In3GaTeSe3 (R3m, rhombohedral), uniaxially strained by -1.6% along [11-20] by HSE06+D3 => theoretical energy band gap 0.88 eV
Hf2Sn3Te10 (P-3m1, trigonal) by HSE06+D3(BJ) => density of states within about 0.4 eV of the Fermi energy 0.188 states/eV per atom
Ti3NbFe2 (P4/mmm, tetragonal) by DFT (PBEsol) => density of states within about 0.2 eV of the Fermi energy 0.657 states/eV per atom, modulus of rigidity (Hill average) 69.23 GPa, Hill Young's modulus E_H 184.2 GPa, elastic stiffness coefficient c11 338.7 GPa, elastic stiffness coefficient c12 99.88 GPa, elastic stiffness coefficient c13 128.5 GPa
SrAg2GeS4 (Pmn21), -1.5% biaxial strain in the (100) plane by PET-OMat-S+D3(BJ) (machine-learned potential) (remark: doubtful: it relaxed to a cell whose proportions differ from the given one's by over 8%) => V/N 22.8 Å3/atom
Ba3Mn2O3S4 (P6_3, hexagonal) by CHGNet 0.3.0 (machine-learned potential) => V/N 22.6 Å3/atom
LaFe2Zn2C (P4/mmm) by mBEEF => V/N 15.2 Å3/atom
AlBN2 (P-6m2) by HSE12s => theoretical minimum direct band gap 3.898 eV
Pd3NiAu2 (P4/mmm), spins alternating (001) planes by DFT (r2SCAN) => density of states within about 0.4 eV of the Fermi energy 0.690 states/eV per atom, largest atomic spin magnetic moment 1.106 μ_B
MgCdTe2 (P-4m2, tetragonal) by WC => elastic Debye temperature θ_D 164.2 K
Pb5Se4Te (I4/m, tetragonal) by PET-OMat-S (machine-learned potential) => V/N 31.1 Å3/atom
Ba3SnO5 (P-43m, cubic), same cell size and shape as Ba3GeO5 by DFT (PBEsol) => average electron effective mass 0.43 m_0
AlPd2Cu (P4/mmm, tetragonal) by PET-MAD-S 1.6 (machine-learned potential) => bulk modulus 145 GPa